r²SCAN gives Rh₆Fe₂B (Fm-3m, cubic) an ε′(633 nm) of -18 and an imaginary permittivity ε″ at 633 nm of 42.
r²SCAN gives PdHf₂ (Fd-3m, cubic) an ε′(633 nm) of 7.4 and an imaginary permittivity ε″ at 633 nm of 18.